DFT results

## low quartz (silicon(IV) oxide), Hf-C pair (Hf_Si–C_Si), charge +1, C1 symmetry, local vibrational mode: the 2nd highest of 2
r²SCAN results
mode kinetic energy fraction on the defect C: 0.69
normalized kinetic energy distribution (KED) weight in the mode for a neighboring O atom 1.28 Å away from the defect's C: 0.15
normalized kinetic energy distribution (KED) weight in the mode for a neighboring O atom 1.30 Å away from the defect's C: 0.10
angle between the c axis and the displacement of the defect C atom: 42 °

## H2* + Cl* → HCl* + H* on Mo(110) (8.9 Cl/nm² precoverage), 1.12 nm² cell
harmonic transition-state theory on rev-vdW-DF2 results
remark: this method missed its lab check on clean surfaces' barriers; the layer rearranges into a higher form than its reference, and a lower one may exist; the barrier may be too high, as the path starts above the reactants' lowest state
log10 of the backward rate constant in site⁻¹ s⁻¹ at 300 °C and unit coverages: 5.8

## amorphous InGaZnO4, O atom (bonded to 2 In and 2 Zn; 3.19 Å from the defect) at an O vacancy (charge +2; the missing O was bonded to 2 Ga and 1 Zn; nearest metals Ga at 2.3 Å, Zn at 2.6 Å, Ga at 3.0 Å, Ga at 3.4 Å and Zn at 3.4 Å)
HSE06 on r²SCAN geometries results
remark: such values missed their lab check; a learned potential made the glass
¹⁷O C_Q: 2.18 MHz

## Si–Ge bond oxidation in SiH(SiH3)2-GeH3 (SiGe cluster model) by aqueous H2O2, 3 further explicit waters, etchant at 1 mol/L, multistep oxidation
ωB97M-V/C-PCM//B3LYP-D4 results
remark: this method missed its lab check; ωB97M-V's barriers for Ge and SiGe are far above those from measured etch rates
Gibbs free energy barrier at 25 °C (largest rise from the reactants or any preceding minimum): 144.6 kJ/mol
decadic logarithm of the Eyring–Polanyi rate per bond in s⁻¹ at 25 °C with etchant at 1 mol dm⁻³: -12.5

## hydroxylated m-HfO2(001) (7.6 bridging OH nm⁻²) after exchange of 5.7 OH nm⁻² for Br, reaction OH(surface) + HBr(g) → Br(surface) + H2O(g), 1.05 nm² cell
RPBE//r²SCAN+rVV10 results
remark: not checked against measurements
integral reaction energy at this coverage, averaged from zero coverage: 0.13 eV
coverage-averaged reaction energy, 3.8 nm⁻² → this coverage: 0.43 eV

## wurtzite GaN with Mg on 25% of the cation sites and Si on 25% of the cation sites, stress-free, one quasi-random Ga24Mg12Si12N48 cell
r²SCAN results
remark: not checked against measurements
lattice parameter a: 3.166 Å
lattice constant c: 5.098 Å

## oxidative addition Ru(tmm)(CO)2(g) + SiH4(g) → RuH(SiH3)(tmm)(CO)2(g), tmm: trimethylenemethane
ωB97X-D3(BJ) results
atomic charge of Ru in the first reactant from Hirshfeld population analysis: 0.34 e
separation between the Si and H atoms of the second reactant's reacting bond: 1.48 Å
Mayer bond order of the reacting Si-H bond in the second reactant: 0.96
Hirshfeld (stockholder) charge of silicon in the second reactant: 0.29 e

## CH2CH(a) → CH2C(a) + H(a) on the Si-terminated (112) face of the tetragonal polymorph of WSi2
harmonic transition-state theory on optB88-vdW//rev-vdW-DF2 results
remark: the same calculation in rev-vdW-DF2 missed its lab check on barriers; the surface itself rearranges; the barrier may be too low, as DFT didn't follow the whole path
log10 of the backward rate constant in site⁻¹ s⁻¹ at 300 °C and unit coverages: 3.1